DFT results

| formula | space group | system | theory | electronic density of states near the Fermi level (within about 0.4 eV) [states/eV per atom] |
|---|---|---|---|---|
| Hf3Ti3Ge2Si | P31m | neutral hafnium on the titanium site (Hf_{Ti}), supercell of 27 atoms | hybrid DFT (HSE06) | 0.404 |